Calculated properties

LaGaSe2 [Pmc21] by LMBJ -> average electron effective mass 0.98 m_e
ZnTlAlSe3Te [P1], -1.5% biaxial strain parallel to (001) by HSE06 hybrid DFT (remark: without LO-TO splitting) -> maximum zone-center phonon frequency (no LO-TO splitting) 361 cm⁻¹
Ca2BiSb2 [Immm], -2.4% biaxial strain parallel to (100) by rMS-RPBEl -> electronic density of states near the Fermi level (within about 0.2 eV) 0.395 states/eV per atom, E(ε) − E(0) 7.073 meV atom⁻¹, ⟨σ_∥⟩ (tension positive) -1.452 GPa
Sn2PtSe6 [P-31m] by DFT-LDA (remark: without LO-TO splitting) -> maximum zone-center phonon frequency (no LO-TO splitting) 234 cm⁻¹